We ran DFT (r2SCAN) on interstitial oxygen in a stack of amorphous SiO2 sandwiched between TaN(001) electrodes with 4.0 more O atoms per nm² (interface #2, 2.1 Å from the electrode's outermost atomic layer, 8.0×10¹³/cm²) (remark: one site in one model; not checked against measurements) and found that its formation energy at the Fermi energy of the electrode, using the O2 molecule as the chemical potential reference is -3.74 eV.
When a free pair of neutral yttrium and indium atoms (lowest electronic state found, relative to the separated-atom limit) is calculated with scalar-relativistic MP2 (remark: not checked against measurements), the interaction potential at an internuclear distance of 0.9 Å is 351.9 eV, the interaction potential at an internuclear distance of 1 Å is 223.9 eV, the interaction potential at an internuclear distance of 1.1 Å is 147.3 eV, the interaction potential at an internuclear distance of 1.2 Å is 99.36 eV, the interaction potential at an internuclear distance of 1.3 Å is 67.79 eV and the interaction potential at an internuclear distance of 1.4 Å is 46.50 eV.
We ran HSE06 on r2SCAN+rVV10 geometries on wurtzite AlN with 16.7% La on the cation sublattice ((0001) film under +3% biaxial strain, one quasirandom Al40La8N48 supercell, lowest of the unconstrained polarization-reversal paths found, 48 f.u. reversed) and found that its calculated energy band gap (at the transition state) is 3.17 eV.
When the reaction Si-O + HF → Si-F + H-O of one molecule with one Si-O bond in amorphous Al2SiO5 (at one 1.63 Å bond picked as typical, with the attacked Si bonded to 4 O, and the leaving O to 2 Si at an angle of 170° to the bond) is calculated with transition-state theory on r2SCAN+rVV10 (remark: not checked against measurements; a learned potential made the glass; other bonds change too; may be several orders of magnitude too high; the search is unsure in glasses with a metal; the highest of 2 saddles; includes the molecule's move from another atom, where it may react more easily; rough, as the saddle's unstable mode wasn't resolved; no tunnelling or back reaction), the log10 of the reaction rate constant k in s⁻¹ at 25 °C, starting from the molecular precursor state beside the bond is -10.3.
We ran B2GP-PLYP-D3(BJ)//ωB97X-D3(BJ) on the gas-phase dissociative ionization e⁻ + Ga(NEt2)2 → Ga(NEt2) + NEt2⁺ (rearranged) + 2 e⁻ (remark: not checked against measurements) and found that its reaction threshold energy from thermochemistry at 0 K is 6.15 eV.
We ran DD-PBE0 on HSE06 geometries on a Ti atom occupying a Hf lattice site in monoclinic HZO (space group Pc) (polar orthorhombic phase, Hf and Zr in alternate (001) planes, charge +2, spin 1, about C1 symmetry) (remark: a lower, rearranged state exists) and found that its total hafnium spin population is -0.01 electrons, its total oxygen spin population is 2.10 electrons, its total titanium spin population is -0.06 electrons and its total zirconium spin population is -0.03 electrons.
When Si–O bond cleavage in Si(OH)F2-OSi(OH)3 (a cluster model of SiO2) by HF in aqueous solution (3 additional explicit water molecules, 1 M etchant, associative mechanism) is calculated with LC-ωPBE-D3(BJ)/SMD//B3LYP-D4 (remark: this method missed its lab check; the change with temperature is unreliable), the log10 of the per-bond transition state theory rate in s⁻¹ at 80 °C in 1 M etchant is 6.0.
When the gas-phase dissociative electron attachment e⁻ + SiMeI → SiMe⁻ + I is calculated with r2SCAN-D4//ωB97X-D3(BJ) (remark: not checked against measurements), the reaction threshold energy from thermochemistry at 0 K is 2.08 eV.
We ran TASK on r2SCAN geometries on heavily doped InP (F-43m) with 3.12% substitution of P by S ([S] = 6.1×10²⁰ cm⁻³) (ordered doping with neutral centers, lattice parameters constrained to undoped r2SCAN+rVV10 values, excluding spin-orbit coupling) (remark: not checked against measurements) and found that its free-electron density normalized to the dopant density (n/N_dop) is 1.
When one Kr atom in Si2N2O glass (bottleneck of one simulation cell, ring of 6 Si + 5 N + 1 O, centred 1.72 Å from the closest atom of the pristine glass, closest contact Kr···Si 2.35 Å) is calculated with r2SCAN+rVV10 (remark: a learned potential made the glass; bonds of the glass change), the diffusion jump length λ is 6.3 Å, the net displacement of the most displaced host atom in the barrier-crossing event is 0.3 Å, the E_m of that single hop from its higher-energy site (coarser settings) is 4.41 eV and the E_m of that single hop from its lower-energy site (coarser settings) is 6.11 eV.
When a single Ag adatom at a close-packed step of Mo(110) is calculated with r2SCAN+rVV10 (remark: the slab's magnetism may be an artefact), the nearest-neighbour distance to Mo at the foot of the step is 2.72 Å, the Bader charge at the step's foot is -0.31 e and the absolute Hirshfeld spin magnetic moment at the base of the step is 0.00 Bohr magnetons.
When an O atom (bonded to 3 In and 1 Zn; 3.08 Å from the defect) at interstitial H (charge +1; as a hydroxyl; nearest metals Ga at 2.4 Å, In at 2.6 Å, Zn at 2.6 Å, Ga at 2.8 Å and In at 3.1 Å) in amorphous In-Ga-Zn oxide (In:Ga:Zn = 3:2:1) is calculated with DFT (r2SCAN) (remark: not checked against measurements; a learned potential made the glass; without the cell's charged background, about 0.2 eV higher per unit of positive charge; with the core hole its sign may differ), the initial-state ΔBE(O 1s) vs. the O mean in the defect-free film is 0.52 eV and the change in the atom's initial-state O 1s binding energy on introducing the defect is 0.06 eV.
When an antiparallel bilayer of boron phosphide on WS2 sliding from AbA Ba to AbA Cb stacking (anion positions in capital letters, lowest plane first, strained to remove the lattice mismatch) is calculated with DFT (LDA) (remark: not checked against measurements), the lattice constant a is 3.156 Å, the change in the electrostatic potential step (top vacuum minus bottom vacuum) is 146.3 mV, the switchable out-of-plane polarization P_2D (half the absolute change in dipole per area) is 0.648 pC/m, the sliding barrier (out of AbA Cb stacking) is 29.75 meV per unit cell, the sliding barrier per area (out of AbA Cb stacking) is 3.448 meV/Å² and the sliding barrier (out of AbA Ba stacking) is 0.35 meV per unit cell.
When the reaction CH3O3S* + H2 → MeSO3H + H* at a full inhibitor layer of methanesulfonic acid (bound by MeSO3H → CH3SO3* + ½ H2; 6.1 per nm²) on clean W(110) surface (1.48 nm² supercell, gas pressure 10 Pa) is calculated with transition-state theory on optB88-vdW//r2SCAN+rVV10 (remark: r2SCAN+rVV10 missed its lab check on layers' densities and losses; a higher saddle may lie on the way), the Arrhenius activation energy of the surface reaction starting from the adsorbed state at 250 °C is 1.15 eV, the decadic logarithm of the rate coefficient in s⁻¹ for reaction out of the adsorbed state at 250 °C is 0.0, the log10(k_rev/s⁻¹) at 250 °C is 10.1 and the log10 of the reaction probability per surface collision at 250 °C is -12.7.
We ran r2SCAN molecular dynamics on one impact of a neutral 14.3 eV Xe atom on clean Pt(111) surface (approach at 45° from perpendicular, extrapolated incoming path passing two first-layer Pt atoms at 1.72 and 1.99 Å, target temperature 0 K, depth increasing inward from the highest host atom) (remark: one trajectory, not a mean) and found that its kinetic energy (KE) of the substrate atoms at a simulation time of 1.3 fs is 0.00 eV, its kinetic energy (KE) of the substrate atoms at a simulation time of 16.5 fs is 0.00 eV, its kinetic energy (KE) of the substrate atoms at a simulation time of 30.6 fs is 0.00 eV, its kinetic energy (KE) of the substrate atoms at a simulation time of 44.8 fs is 0.00 eV, its kinetic energy (KE) of the substrate atoms at a simulation time of 59 fs is 0.01 eV and its kinetic energy (KE) of the substrate atoms at a simulation time of 73.9 fs is 0.21 eV.
When a Ni atom occupying a Si lattice site in β-silicon carbide (q = +2, defect density 1×10²⁰ cm⁻³, RTA at 300 K, without phonon-carrier scattering) is calculated with HSE06 (partly with r2SCAN force constants) + T-matrix and Boltzmann transport (remark: the same calculation in r2SCAN missed its lab check on dopants that give free carriers; the defect's scattering is probably a little low; may not be converged in the phonon mesh; from a small supercell, whose images affect the defect strongly), the frequency below which phonons contribute 50% of κ_L is 2.7 THz and the phonon mean free path at 50% cumulative thermal conductivity is 1300 nm.